Compound  Symmetry  Theory  Remark  E_mix (ref. CsPbCl3 and CsPbBr3, both Pm-3m) [meV per atom]
CsPbBrCl2 perovskite  #123  DFT (PBE)  doubtful: it includes the strain energy of another functional's geometry  1.682